DFT (PBEsol) gives a neutral Sc interstitial in ScFeSi [P4/nmm] (24-atom cell, from the pure elements) a formation energy of 2.4 eV. mBEEF gives a neutral P vacancy (next to 4 Ga) in In2Ga3P3Sb2 [Cm] (30-atom cell, from the pure elements) (remark: doubtful: it includes the strain energy of another functional's geometry) a formation energy of 2.6 eV.